bare TiN(100), reaction [C2H6N]* + RuCpEt(CO)2 → [C2H6N]Ru(C5H5)Et(CO)* + CO (RuCpEt(CO)2 = dicarbonyl(cyclopentadienyl)(ethyl)ruthenium) at a full inhibitor layer of bis(dimethylamino)dimethylsilane (bound by SiMe2(NMe2)2 → SiC4H12N* + C2H6N*; 1.1 per nm²), 1.78 nm² cell / optB88-vdW//r²SCAN+rVV10 (remark: not checked against measurements; an unconfirmed saddle; its electronic state is in doubt) / E_TS relative to the separated reactants 1.50 eV / activation energy from the adsorbed state 2.45 eV
bare noncrystalline Al2O3, reaction Ru(PhEt)(Et-chd) → Ru(PhEt)* + Et-chd (Ru(PhEt)(Et-chd) = (1-ethyl-1,4-cyclohexadiene)(ethylbenzene)ruthenium), 10 Pa gas pressure, 1.11 nm² cell / transition-state theory on rev-vdW-DF2//r²SCAN+rVV10 (remark: this method missed its lab check on sticking probabilities; a higher saddle may lie on the way; a lower path may exist; crowded by its periodic images; includes a rearrangement of the surface; one patch of a glass that a learned potential made; the saddle may be that of another motion) / Arrhenius activation energy of the reaction from the adsorbed state at 250 °C 1.99 eV / log10 of the surface reaction rate constant relative to the adsorbed state, k in s⁻¹, T = 250 °C -3.4
bare W(110) slab, reaction [C4H9S]* + Si2Cl6 → Cl* + [C4H9S]Si(SiCl3)Cl2 at a full inhibitor layer of butanethiol (bound by BuSH → C4H9S* + ½ H2; 6.1 per nm²), 10 Pa gas pressure, 1.48 nm² cell / transition-state theory on rev-vdW-DF2//r²SCAN+rVV10 (remark: not checked against measurements; an inhibitor lifts off the surface, over an unknown barrier; from a constrained structure, not a true saddle; the final products' energy is unknown; with estimated vibrations) / log₁₀ of the net reaction rate per surface site (s⁻¹) at 250 °C, side reactions ignored -33.2 / log₁₀ of the net reaction rate per surface site (s⁻¹) at 400 °C, side reactions ignored -26.0 / log₁₀ of the net reaction rate per surface site (s⁻¹) at 550 °C, side reactions ignored -21.3
4H-SiC(0001):H (one Si–H bond per topmost Si), methoxo(methyl)bis(methylcyclopentadienyl)hafnium adsorbed, surface cell area 0.98 nm² / transition-state theory on rev-vdW-DF2//r²SCAN+rVV10 (remark: not checked against measurements; on the hexagonally stacked one of this polytype's two terraces) / log10(k_des/s⁻¹) for molecular desorption at 150 °C 12.1
bare Cu(111) slab, reaction [CHO2]* + Ru(tmm)(CO)3 → [CHO2]Ru(tmm)(CO)2* + CO (Ru(tmm)(CO)3 = tricarbonyl(trimethylenemethane)ruthenium) at a full inhibitor layer of HCOOH (bound by HCOOH → CHO2* + ½ H2; 6.7 per nm²), surface cell area 1.48 nm² / rev-vdW-DF2//r²SCAN+rVV10 (remark: not checked against measurements; an unconfirmed saddle) / E_TS relative to the separated reactants 1.32 eV / activation energy from the adsorbed state 1.75 eV
bare Ru(0001) slab, reaction Hf(NMe2)4 → Hf(NMe2)3* + NMe2* (Hf(NMe2)4 = tetrakis(dimethylamido)hafnium) at a full inhibitor layer of diethyl disulfide (bound by Et2S2 → 2 C2H5S*; 2.5 per nm²), less one molecule per cell,, 10 Pa gas pressure, 1.57 nm² cell / transition-state theory on rev-vdW-DF2//r²SCAN+rVV10 (remark: not checked against measurements; with estimated vibrations) / log10 of the surface reaction rate constant relative to the adsorbed state, k in s⁻¹, T = 250 °C 7.2
Si0.5Ge0.5(100)-(2×1), with one H on each dimer atom versus amorphous SiO2 with 4.1 OH per nm², initial uptake of tetrakis(ethylmethylamido)hafnium with no inhibitor, precursor at 10 Pa / transition-state theory on HSE06-D3(BJ)//r²SCAN+rVV10 (no better than guessing on published processes) (remark: r2SCAN+rVV10 missed its lab check on sticking probabilities; first steps on ideal surfaces, not a film's selectivity; one patch of a glass that a learned potential made; the slab has a lower form; this approach missed its lab check on selectivity; uptake on SiO2 may be too high) / log10 of the uptake rate on SiGe:H relative to that on SiO2, 150 °C -0.1 / log10 of the uptake rate on SiGe:H relative to that on SiO2, 250 °C -0.8 / log10 of the uptake rate on SiGe:H relative to that on SiO2, 350 °C -1.7
non-crystalline HfO2 with 6.7 surface OH groups per square nanometer, (cyclopentadienyl)tris(dimethylamido)zirconium adsorbed on a full inhibitor layer of butanethiol (bound by BuSH + OH* → C4H9S* + H2O; 3.3 per nm²), surface cell area 1.19 nm² / r²SCAN+rVV10 (remark: one patch of a glass that a learned potential made) / minimum Zr(molecule)–H(inhibitor) distance 3.24 Å / Zr height of the precursor above the pristine layer's top heavy atom 0.9 Å / adsorbate net charge from Bader analysis 0.01 e
amorphous SiO2 with 4.1 F per nm², reaction Mo(PhEt)2 → Mo(PhEt)* + PhEt (Mo(PhEt)2 = bis(ethylbenzene)molybdenum), 1.45 nm² cell / rev-vdW-DF2//r²SCAN+rVV10 (remark: r2SCAN+rVV10 missed its lab check on barriers; a lower path may exist; a structure isn't fully relaxed; one patch of a glass that a learned potential made; the products lie above the transition state; the slab has a lower form) / E_TS relative to the separated reactants 1.41 eV
native oxide of molybdenum, modeled as amorphous MoO3 with 4.1 OH per nm², reaction O-H* + HfCl4 → O-HfCl3* + HCl at a full inhibitor layer of ethanol (bound by EtOH + OH* → C2H5O* + H2O; 3.4 per nm²), less one molecule per cell,, 10 Pa gas pressure, 1.46 nm² cell / transition-state theory on optB88-vdW//r²SCAN+rVV10 (remark: not checked against measurements; from a constrained structure, not a true saddle; one patch of a glass that a learned potential made; the products lie above the transition state; with estimated vibrations) / log10 of the surface reaction rate constant relative to the adsorbed state, k in s⁻¹, T = 250 °C 5.0
bare Mo(110) slab, reaction CoCp2 → C10H9Co* + H* (by C-H scission; CoCp2 = bis(cyclopentadienyl)cobalt), 10 Pa gas pressure, 1.12 nm² cell / transition-state theory on rev-vdW-DF2//r²SCAN+rVV10 (remark: this method missed its lab check on sticking probabilities; crowded by its periodic images; the adsorbed molecule has a nearly broken bond) / Arrhenius activation energy of the reaction from the adsorbed state at 250 °C 0.41 eV / log10 of the surface reaction rate constant relative to the adsorbed state, k in s⁻¹, T = 250 °C 9.2
hydroxylated ZrO2(-111) in the monoclinic phase, with 4.5 bridging OH/nm², reaction Mo(cht)(CO)3 → Mo(cht)(CO)2* + CO (Mo(cht)(CO)3 = tricarbonyl(cycloheptatriene)molybdenum), surface cell area 1.33 nm² / rev-vdW-DF2//r²SCAN+rVV10 (remark: r2SCAN+rVV10 missed its lab check on barriers; the saddle may be that of another motion) / E_TS relative to the separated reactants 1.09 eV